Simulation summary

Q: What does B2GP-PLYP-D3(BJ)//ωB97X-D3(BJ) give for the gas-phase dissociative electron attachment e⁻ + ReCl3 → ReCl2⁻ + Cl (remark: not checked against measurements)?
A: The thermochemical reaction threshold ΔE(0 K) is 1.03 eV.

Q: What does CCSD(T)//ωB97X-D3(BJ) give for the gas-phase dissociative electron attachment e⁻ + BMeI → BMe + I⁻ (remark: not checked against measurements)?
A: The thermochemical reaction threshold ΔE(0 K) is -0.63 eV.

Q: What does ωB97M-V//ωB97X-D3(BJ) give for the gas-phase dissociative electron attachment e⁻ + WF6(NMe3) → WF6⁻ + NMe3 (remark: not checked against measurements)?
A: The thermochemical reaction threshold ΔE(0 K) is -2.70 eV.

Task: estimate the ωB97M-V//ωB97X-D3(BJ) result for the gas-phase dissociative electron attachment e⁻ + AsH2(SiMe3) → AsH2 + SiMe3⁻ (remark: not checked against measurements).
Answer: thermochemical reaction threshold ΔE(0 K) 2.07 eV

Q: What does ωB97M-V//ωB97X-D3(BJ) give for the gas-phase dissociative ionization e⁻ + MgBr(OH) → Mg(OH) + Br⁺ + 2 e⁻ (remark: not checked against measurements)?
A: The thermochemical reaction threshold ΔE(0 K) is 15.90 eV.

Task: estimate the ωB97M-V//ωB97X-D3(BJ) result for the gas-phase dissociative ionization e⁻ + InMePh → InMe⁺ + Ph + 2 e⁻ (remark: not checked against measurements).
Answer: thermochemical reaction threshold ΔE(0 K) 8.96 eV

Task: estimate the PBE0-D3(BJ)//ωB97X-D3(BJ) result for the gas-phase dissociative electron attachment e⁻ + TeH(OSiMe3) → TeH + OSiMe3⁻ (remark: not checked against measurements).
Answer: thermochemical reaction threshold ΔE(0 K) -0.21 eV

Q: What does B2GP-PLYP-D3(BJ)//ωB97X-D3(BJ) give for the gas-phase dissociative ionization e⁻ + MeNHNH2 → CH3NNH2⁺ + H + 2 e⁻ (parent molecule: methylhydrazine) (remark: this method's mean absolute error is over its lab check's limit)?
A: The thermochemical reaction threshold ΔE(0 K) is 10.24 eV.

Task: estimate the B2GP-PLYP-D3(BJ)//ωB97X-D3(BJ) result for e + CoFCl → Cl + CoF+ + 2e (dissociative ionization, gas phase) (remark: not checked against measurements).
Answer: thermochemical reaction threshold ΔE(0 K) 12.93 eV

Task: estimate the CCSD(T)//ωB97X-D3(BJ) result for the dissociation of an isolated AsFBr molecule into AsBr and F⁻ upon capture of a free electron (remark: not checked against measurements).
Answer: thermochemical reaction threshold ΔE(0 K) 0.94 eV

Q: What does ωB97M-V//ωB97X-D3(BJ) give for the gas-phase dissociative electron attachment e⁻ + ZrCl(OMe) → Zr(OMe) + Cl⁻ (remark: not checked against measurements; a ground state's spin is unsure)?
A: The thermochemical reaction threshold ΔE(0 K) is 1.49 eV.

Task: estimate the r2SCAN-D4//ωB97X-D3(BJ) result for the gas-phase ion-pair formation e⁻ + Zr(iPr)Cl3 → Zr(iPr)Cl2⁺ + Cl⁻ + e⁻ (remark: not checked against measurements).
Answer: thermochemical reaction threshold ΔE(0 K) 8.03 eV

Q: What does PBE0-D3(BJ)//ωB97X-D3(BJ) give for the gas-phase dissociative ionization e⁻ + SiHFI → SiHI + F⁺ + 2 e⁻ (remark: not checked against measurements)?
A: The thermochemical reaction threshold ΔE(0 K) is 22.48 eV.

Task: estimate the r2SCAN-D4//ωB97X-D3(BJ) result for the gas-phase dissociative ionization e⁻ + Ta(SiH3)Cl4 → TaCl4⁺ + SiH3 + 2 e⁻ (remark: not checked against measurements).
Answer: thermochemical reaction threshold ΔE(0 K) 8.85 eV

Task: estimate the CCSD(T)//ωB97X-D3(BJ) result for the gas-phase ion-pair formation e⁻ + TaO(OMe) → Ta(OMe)⁺ + O⁻ + e⁻ (remark: not checked against measurements; a ground state's spin is unsure).
Answer: thermochemical reaction threshold ΔE(0 K) 13.45 eV

Q: What does B2GP-PLYP-D3(BJ)//ωB97X-D3(BJ) give for the gas-phase dissociative ionization e⁻ + Bi(NH2)3 → Bi(NH2)2 + NH2⁺ + 2 e⁻ (remark: not checked against measurements)?
A: The thermochemical reaction threshold ΔE(0 K) is 13.55 eV.

Q: What does r2SCAN-D4//ωB97X-D3(BJ) give for the gas-phase electron-impact dissociative ionization Ca(allyl) + e⁻ → allyl⁺ + Ca + 2e⁻ (remark: not checked against measurements)?
A: The thermochemical reaction threshold ΔE(0 K) is 10.12 eV.

Q: What does B2GP-PLYP-D3(BJ)//ωB97X-D3(BJ) give for the gas-phase dissociative ionization e⁻ + RhCp(CO)(NCMe) → Rh(CO)(NCMe)⁺ + Cp + 2 e⁻ (NCMe: acetonitrile) (remark: not checked against measurements; a ground state's spin is unsure)?
A: The thermochemical reaction threshold ΔE(0 K) is 10.12 eV.

Q: What does PBE0-D3(BJ)//ωB97X-D3(BJ) give for the gas-phase dissociative ionization e⁻ + WF6(NHMe2) → WF5(NHMe2)⁺ + F + 2 e⁻ (remark: not checked against measurements)?
A: The thermochemical reaction threshold ΔE(0 K) is 11.64 eV.

Q: What does B2GP-PLYP-D3(BJ)//ωB97X-D3(BJ) give for the gas-phase ion-pair formation e⁻ + TaCl4(acac) → TaCl3(acac)⁺ + Cl⁻ + e⁻ (acac: acetylacetonato) (remark: not checked against measurements)?
A: The thermochemical reaction threshold ΔE(0 K) is 6.48 eV.

Q: What does r2SCAN-D4//ωB97X-D3(BJ) give for the gas-phase dissociative electron attachment e⁻ + Sb(NH2)2 → Sb(NH2) + NH2⁻ (remark: not checked against measurements; a ground state's spin is unsure)?
A: The thermochemical reaction threshold ΔE(0 K) is 1.95 eV.

Q: What does CCSD(T)//ωB97X-D3(BJ) give for the gas-phase dissociative electron attachment e⁻ + SnH2(OMe)2 → SnH2(OMe) + OCH3⁻ (remark: not checked against measurements)?
A: The thermochemical reaction threshold ΔE(0 K) is 1.93 eV.

Q: What does r2SCAN-D4//ωB97X-D3(BJ) give for the gas-phase ion-pair formation e⁻ + ZnH(NEtMe) → ZnH⁻ + NEtMe⁺ (rearranged) + e⁻ (remark: not checked against measurements)?
A: The thermochemical reaction threshold ΔE(0 K) is 7.43 eV.

Q: What does PBE0-D3(BJ)//ωB97X-D3(BJ) give for the reaction RuH2(CO)3(g) + e⁻ → RuH(CO)3⁻(g) + H(g) (remark: not checked against measurements)?
A: The thermochemical reaction threshold ΔE(0 K) is 0.60 eV.

Task: estimate the r2SCAN-D4//ωB97X-D3(BJ) result for the DEA reaction of an isolated B(SiH3) molecule yielding B⁻ and neutral SiH3 (remark: not checked against measurements; a structure keeps a stray imaginary mode).
Answer: thermochemical reaction threshold ΔE(0 K) 1.93 eV

Q: What does PBE0-D3(BJ)//ωB97X-D3(BJ) give for the gas-phase dissociative electron attachment e⁻ + GeBr3I → GeBr3 + I⁻ (remark: not checked against measurements)?
A: The thermochemical reaction threshold ΔE(0 K) is -0.57 eV.

Task: estimate the B2GP-PLYP-D3(BJ)//ωB97X-D3(BJ) result for the reaction TiH2Cl(g) + e⁻ → TiHCl⁻(g) + H(g) (remark: not checked against measurements; a ground state's spin is unsure).
Answer: thermochemical reaction threshold ΔE(0 K) 1.61 eV

Q: What does CCSD(T)//ωB97X-D3(BJ) give for the reaction SeCl4(g) + e⁻ → SeCl3⁻(g) + Cl(g) (remark: not checked against measurements)?
A: The thermochemical reaction threshold ΔE(0 K) is -2.14 eV.

Task: estimate the PBE0-D3(BJ)//ωB97X-D3(BJ) result for the reaction RuH2(PF3)4(g) + e⁻ → RuH(PF3)4⁻(g) + H(g) (remark: not checked against measurements).
Answer: thermochemical reaction threshold ΔE(0 K) -0.31 eV

Task: estimate the ωB97M-V//ωB97X-D3(BJ) result for the gas-phase dissociative ionization e⁻ + SiHCl2Br → SiHClBr⁺ + Cl + 2 e⁻ (remark: not checked against measurements).
Answer: thermochemical reaction threshold ΔE(0 K) 12.34 eV

Task: estimate the r2SCAN-D4//ωB97X-D3(BJ) result for e + ZnH(SiH3) → H + Zn(SiH3)+ + 2e (dissociative ionization, gas phase) (remark: not checked against measurements).
Answer: thermochemical reaction threshold ΔE(0 K) 10.20 eV

Q: What does CCSD(T)//ωB97X-D3(BJ) give for the gas-phase dissociative electron attachment e⁻ + MoO(Me-amd) → Mo(Me-amd) + O⁻ (Me-amd: N,N'-dimethylacetamidinato) (remark: not checked against measurements; some of this molecule's thresholds have a large triples correction)?
A: The thermochemical reaction threshold ΔE(0 K) is 5.89 eV.